At the HISS level, Co2P2O7 [C2/m, No. 12] shows a largest local magnetic moment (spin contribution) of 2.747 Bohr magnetons.
At the LDA+U level, SrCu3O4 [Cmmm, No. 65] (remark: doubtful) shows a largest local magnetic moment (spin contribution) of 0.612 Bohr magnetons.
At the r2SCAN+SOC level, NaRuF6 [R-3, No. 148] (+1% biaxial strain in the (0001) plane) shows a largest local magnetic moment (spin contribution) of 2.182 Bohr magnetons and a maximum on-site orbital magnetic moment (absolute value) of 0.032 Bohr magnetons.
At the r2SCAN level, VWTaO6 [P42nm, No. 102] (remark: not the ground state; doubtful) shows a largest local magnetic moment (spin contribution) of 1.972 Bohr magnetons.
At the HSE06 level, Ba2TiMnO6 [Fm-3m, No. 225] (on the lattice of Ba2ZrMnO6) shows a largest local magnetic moment (spin contribution) of 2.898 Bohr magnetons.
According to r2SCAN+D3(BJ), OsHBr6 [C2/m] (at 2 GPa) has a largest local magnetic moment (spin contribution) of 1.593 Bohr magnetons.
At the HSE06 level, Mo3Rh2Co [P-6m2, No. 187] (at 8 GPa) (remark: doubtful: the run may have ended in a false, metastable or unconverged electronic or spin state) shows a largest local magnetic moment (spin contribution) of 1.991 Bohr magnetons.
According to LC-ωPBE, VPb2I6 [C2/m, No. 12] (on the lattice of VSn2I6) has a largest local magnetic moment (spin contribution) of 2.833 Bohr magnetons.
At the r2SCAN level, MnFeSi8 [Cmmm, No. 65] (remark: doubtful) shows a largest local magnetic moment (spin contribution) of 1.404 Bohr magnetons.
According to HSEsol, RuCoPbO6 [P312, No. 149] (at 4 GPa) has a largest local magnetic moment (spin contribution) of 1.732 Bohr magnetons.
At the r2SCAN level, WVO4 [Imm2, No. 44] shows a largest local magnetic moment (spin contribution) of 1.922 Bohr magnetons.
According to HSE06, CuNiO2 [Pmmm, No. 47] (remark: doubtful: it relaxed to a cell whose proportions differ from the given one's by over 8%) has a largest local magnetic moment (spin contribution) of 1.703 Bohr magnetons.
At the BEEF-vdW level, CdMoF6 [R-3, No. 148] (on the lattice of ZnMoF6) shows a largest local magnetic moment (spin contribution) of 1.707 Bohr magnetons.
According to r2SCAN+SOC, CaNi4O8 [R-3m, No. 166] has a largest local magnetic moment (spin contribution) of 1.647 Bohr magnetons and a maximum on-site orbital magnetic moment (absolute value) of 0.076 Bohr magnetons.
At the PBEsol level, ZnMoF6 [R-3, No. 148] shows a largest local magnetic moment (spin contribution) of 1.240 Bohr magnetons.
At the r2SCAN level, ScCo [Pm-3m] shows a largest local magnetic moment (spin contribution) of 1.069 Bohr magnetons.